DFT results

Calculations on the hexagonal HfCoGa(112̄1) surface (P6̄2m, hexagonal) (Co-terminated, with Ga beneath) with DFT (r2SCAN) yield a work function φ of 4.4 eV.

With DD-RSH-CAM, we obtain for a missing H atom in triclinic C₁₀H₁₆N₂O₇ (P1, triclinic) (site 1a: 0.67 0.71 0.48) (remark: further charges may be stable) a (−/+) CTL above the VBM of 2.70 eV and a (−/+) CTL below the CBM of 3.56 eV.

Calculations on the monoclinic Sr₂GeF₈(201̄) surface (C2/m, monoclinic) (F-terminated, with F and Sr beneath, from the bulk band edges) with DFT (r2SCAN) yield an electron affinity of 3.4 eV.

With DFT (r2SCAN), we obtain for O migration by the vacancy mechanism in Si3N4 (β-phase, on N's site, paired with a vacancy of N, charge +2) (remark: At the highest saddle the closed shell isn't the lowest electronic state; this method missed its lab check) a diffusion barrier along [0 0 1] of 5.01 eV.

Calculations on La on Ca's site in Ca3Al2P4 (C2/c) (site 8f at 0.12 0.37 0.97) with r2SCAN with HSE06 band edges (remark: further charges may be stable) yield a number of unpaired electrons in the +1 charge state of 0.00 and a number of unpaired electrons in the 0 charge state of 1.

Calculations on W-site Mo next to Se-site Cl in 2H-tungsten diselenide (P6₃/mmc, hexagonal) with hybrid DFT (HSE06) yield a binding energy of the complex for Cl_Se[+] + Mo_W[0] → (Cl_Se-Mo_W)[+] (energy cost of separating the pair) of 0.05 eV and a binding energy of the complex for Cl_Se[0] + Mo_W[0] → (Cl_Se-Mo_W)[0] (energy cost of separating the pair) of 0.32 eV.

Calculations on a missing Ti atom in monoclinic Ti₂RhIrAs₂ (Pm, monoclinic) (site 1a: 0 0 0) with r2SCAN with HSE06 band edges yield a PL FWHM (300 K, electron capture, initial charge -3) of 0.21 eV.

With DFT (r2SCAN), we obtain for a random substitutional alloy of LaCuₓPt₁₋ₓGe₂ (x = 0.25) (Cmcm, orthorhombic) a volume per atom of 21 A^3/atom.

With DFT (r2SCAN), we obtain for the L10 MnIr(100) surface (Mn-terminated, with Ir beneath and, on the other side, Ir-terminated, with Mn beneath) an avg. surface energy γs of 2.67 J/m2 and an average tensile surface stress (τ11 + τ22)/2 of 1.0 N/m.

Calculations on a neutral missing Ba atom in double perovskite Ba₂NiMoO₆ (at the Ba-rich extreme) with r2SCAN+U yield a net magnetic moment change Δμ of 2 μ_B.

Calculations on B on Al's site next to Ca on Al's site in wurtzite AlN (P63mc) with DFT (r2SCAN) yield a lowest total energy found for defects 4.37 Å apart minus that of the nearest pair in the -1 charge state of 0.42 eV.

With hybrid DFT (HSE06), we obtain for the (001) surface of Ag3TaTe2Se2 (Cmm2) (ending in half a plane of Ag over 2 Se, from the bulk band edges) an electron affinity of 2.5 eV.

With r2SCAN+rVV10, we obtain for the monoclinic SrAl₂SiS₆(131) surface (C2/c, monoclinic) (S-terminated, with Sr beneath) a shift of the outer S atoms toward the vacuum, relative to the slab midplane of -0.18 Å.

With DFT (r2SCAN), we obtain for the (023) surface of Cu2Mg7O9 (P-1) (ending in Cu2Mg7O9 over Cu2Mg7O9) a m_loc of the uppermost Cu sites of 0.64 μ_B.

With DFT (r2SCAN), we obtain for a random substitutional alloy of MoₓV₁₋ₓB (x = 0.733) (Cmcm, orthorhombic) a volume per atom of 10 A^3/atom.

With r2SCAN+U, we obtain for the α-nickel molybdate(111̄) surface (C2/m, monoclinic) (terminated by 3 O, with Mo beneath) a m_loc of the uppermost Ni sites of 1.64 μ_B.

With DFT (r2SCAN), we obtain for a random substitutional alloy of MnₓSc₁₋ₓNi (x = 0.5) (Pm3̄m, cubic) an energy of mixing of 41.2 meV atom⁻¹, a solid-solution interaction parameter W of 0.330 eV per shared site, a net spin magnetization of 1.20 Bohr magnetons per atom, a crystallographic density Dx of 6.47 g/cc and a relative volume of mixing ΔV_mix/V_Vegard of 0.0 %.

Calculations on the monoclinic BaMgMnF₇(103̄) surface (P2₁/c, monoclinic) (terminated by a half-occupied layer of BaMgMnF₇, with BaMgMnF₇ and BaMgMnF₇ beneath, from the bulk band edges) with r2SCAN+U yield an electron affinity of 5.4 eV.

With DFT (r2SCAN), we obtain for the orthorhombic SrBr₂·H₂O(101) surface (Pnma, orthorhombic) (H-terminated, with Br, O and H beneath, from the bulk band edges) an electron affinity of 1.1 eV.

With r2SCAN+rVV10, we obtain for the triclinic C₁₂H₂₄Br₂FeN₂₄O₆(11̄0) surface (P1̄, triclinic) (terminated by O (out of NO₂), with H (out of 3 H), H, H (out of 3 H), Br (out of BrO), O (out of BrO), 2 H (out of 3 H), 2 H (out of 3 H), H, NO (out of NO₂) and C₂N beneath) a shift of the outer O atoms toward the vacuum, relative to the slab midplane of -0.68 Å.

Calculations on orthorhombic TaRuTe₄ (Pmn2₁, orthorhombic) with r2SCAN+rVV10 yield a layer-to-layer distance in the crystal of 6.68 Å and a nearest atom-pair distance across the interlayer gap of 3.78 Å.

With hybrid DFT (HSE06), we obtain for S-site F in rhombohedral KPt₂S₃ (R3̄m, rhombohedral) a (0/+) CTL above the VBM of 0.93 eV, a (0/+) CTL below the CBM of 1.18 eV, a (−/0) CTL above the VBM of 1.64 eV and a (−/0) CTL below the CBM of 0.47 eV.

Calculations on the orthorhombic Hf₃NiSb₇(101) surface (Pnma, orthorhombic) (Sb-terminated, with Sb and Sb beneath) with DFT (r2SCAN) yield a work function φ of 4.5 eV.

Calculations on the (001) surface of Ca3MgTe4 (P4/mmm) (ending in CaTe over MgTe, from the bulk band edges) with hybrid DFT (HSE06) yield an electron affinity of 2.4 eV.